DFT results

compound, symmetry, theory, V/N [Å³ per atom]
CuHf2As3, No. 115, r²SCAN+SOC, 18.0